First-principles data

the Mg + Cl system (two neutral atoms in free space) (lowest electronic state found, relative to the separated-atom limit) was studied in scalar-relativistic MP2 (remark: not checked against measurements), where its interaction energy (1.5 Å apart) equals 5.113 eV, its interaction energy (1.6 Å apart) equals 1.761 eV, its interaction energy (1.8 Å apart) equals -1.868 eV and its interaction energy (2 Å apart) equals -3.220 eV.
the H + Ni system (two neutral atoms in free space) (lowest electronic state found, relative to the separated-atom limit) was studied in scalar-relativistic PBE0 (remark: not checked against measurements), where its interaction energy (0.05 Å apart) equals 5570.3 eV, its interaction energy (0.07 Å apart) equals 3514.2 eV, its interaction energy (0.1 Å apart) equals 2073.8 eV, its interaction energy (0.125 Å apart) equals 1459.4 eV, its interaction energy (0.15 Å apart) equals 1077.9 eV and its interaction energy (0.2 Å apart) equals 636.4 eV.
Within scalar-relativistic LDA, the Li + Cl system (two neutral atoms in free space) (lowest electronic state found, relative to the separated-atom limit) (remark: not checked against measurements) is found to have an interaction energy (0.6 Å apart) of 95.50 eV, an interaction energy (0.7 Å apart) of 59.83 eV, an interaction energy (0.8 Å apart) of 40.28 eV, an interaction energy (0.9 Å apart) of 27.93 eV, an interaction energy (1 Å apart) of 18.41 eV and an interaction energy (1.1 Å apart) of 10.95 eV.
Within scalar-relativistic ωB97M-V, the Ne + Lu system (two neutral atoms in free space) (lowest electronic state found, relative to the separated-atom limit) (remark: not checked against measurements) is found to have an interaction energy (0.6 Å apart) of 564.6 eV, an interaction energy (0.7 Å apart) of 318.8 eV, an interaction energy (0.8 Å apart) of 188.5 eV, an interaction energy (0.9 Å apart) of 117.3 eV, an interaction energy (1 Å apart) of 75.59 eV and an interaction energy (1.1 Å apart) of 49.68 eV.
Within scalar-relativistic ωB97M-V, the Be + Zr system (two neutral atoms in free space) (lowest electronic state found, relative to the separated-atom limit) (remark: not checked against measurements) is found to have an interaction energy (1.4 Å apart) of 6.018 eV, an interaction energy (1.5 Å apart) of 4.229 eV, an interaction energy (1.6 Å apart) of 2.983 eV, an interaction energy (1.8 Å apart) of 1.399 eV, an interaction energy (2 Å apart) of 0.329 eV and an interaction energy (2.2 Å apart) of -0.155 eV.
Within scalar-relativistic LDA, the C + Hg system (two neutral atoms in free space) (lowest electronic state found, relative to the separated-atom limit) (remark: not checked against measurements) is found to have an interaction energy (0.5 Å apart) of 768.0 eV, an interaction energy (0.6 Å apart) of 430.9 eV, an interaction energy (0.7 Å apart) of 246.2 eV, an interaction energy (0.8 Å apart) of 144.0 eV, an interaction energy (0.9 Å apart) of 86.36 eV and an interaction energy (1 Å apart) of 52.56 eV.
Within scalar-relativistic MP2, an isolated pair of neutral Se and Pt atoms (lowest electronic state found, relative to the separate atoms) (remark: not checked against measurements; lacks spin-orbit coupling, which matters here) is found to have an interaction energy (1.1 Å apart) of 130.4 eV, an interaction energy (1.2 Å apart) of 79.45 eV, an interaction energy (1.3 Å apart) of 47.69 eV, an interaction energy (1.4 Å apart) of 27.68 eV, an interaction energy (1.5 Å apart) of 14.97 eV and an interaction energy (1.6 Å apart) of 6.925 eV.
Within scalar-relativistic Hartree-Fock, the Ga + Ga system (two neutral atoms in free space) (lowest electronic state found, relative to the separated-atom limit) (remark: not checked against measurements) is found to have an interaction energy (1.2 Å apart) of 41.04 eV, an interaction energy (1.3 Å apart) of 26.82 eV, an interaction energy (1.4 Å apart) of 17.76 eV, an interaction energy (1.5 Å apart) of 11.79 eV, an interaction energy (1.6 Å apart) of 7.753 eV and an interaction energy (1.8 Å apart) of 3.093 eV.
Within scalar-relativistic CCSD(T), the F + Ti system (two neutral atoms in free space) (lowest electronic state found, relative to the separated-atom limit) (remark: not checked against measurements) is found to have an interaction energy (0.9 Å apart) of 47.14 eV, an interaction energy (1 Å apart) of 27.69 eV, an interaction energy (1.1 Å apart) of 15.03 eV, an interaction energy (1.2 Å apart) of 6.583 eV, an interaction energy (1.3 Å apart) of 1.116 eV and an interaction energy (1.4 Å apart) of -2.224 eV.
an isolated pair of neutral Au and Tl atoms (lowest electronic state found, relative to the separate atoms) was studied in scalar-relativistic MP2 (remark: not checked against measurements; lacks spin-orbit coupling, which matters here), where its interaction energy (1.2 Å apart) equals 164.4 eV, its interaction energy (1.3 Å apart) equals 107.4 eV, its interaction energy (1.4 Å apart) equals 70.38 eV, its interaction energy (1.5 Å apart) equals 45.26 eV, its interaction energy (1.6 Å apart) equals 28.12 eV and its interaction energy (1.8 Å apart) equals 9.403 eV.
Within scalar-relativistic CCSD(T), an isolated pair of neutral B and Se atoms (lowest electronic state found, relative to the separate atoms) (remark: not checked against measurements) is found to have an interaction energy (0.1 Å apart) of 11782.0 eV, an interaction energy (0.125 Å apart) of 8150.0 eV, an interaction energy (0.15 Å apart) of 5880.6 eV, an interaction energy (0.2 Å apart) of 3349.2 eV, an interaction energy (0.25 Å apart) of 2105.1 eV and an interaction energy (0.3 Å apart) of 1430.8 eV.
Within scalar-relativistic LDA, an isolated pair of neutral Sr and Pt atoms (lowest electronic state found, relative to the separate atoms) (remark: not checked against measurements) is found to have an interaction energy (0.8 Å apart) of 634.4 eV, an interaction energy (0.9 Å apart) of 383.3 eV and an interaction energy (1 Å apart) of 233.6 eV.